Cu2BiSbS2F4 (Amm2, no. 38) / vdW-DF-cx (remark: doubtful: it relaxed to a cell whose proportions differ from the given one's by over 8%) / hole effective mass (harmonic mean over directions) 3.364 m0 / enthalpy of mixing ΔH_mix from the Cmcm end members CuBiSF2 and CuSbSF2 1.958 meV/atom
Na3Ba3AsSb2 (P-62m, no. 189) / BEEF-vdW / hole effective mass (harmonic mean over directions) 0.281 m0